Computed values

PBEsol predicts that a neutral Cd vacancy (V_Cd) (next to 4 S) in Zn₂Cd₃S₄Te (space group I4̄m2) (30-atom cell, from the pure elements) has an E_f of 3.49 eV.